DFT results

When Al1 Ge2 Sb1 (I-42d, no. 122) is calculated with GGA-PBEsol, the GH is 33.07 GPa, the polycrystalline Young's modulus (Hill) is 83.04 GPa, the second-order elastic constant C11 is 86.38 GPa, the second-order elastic constant C12 is 42.48 GPa and the second-order elastic constant C13 is 40.52 GPa.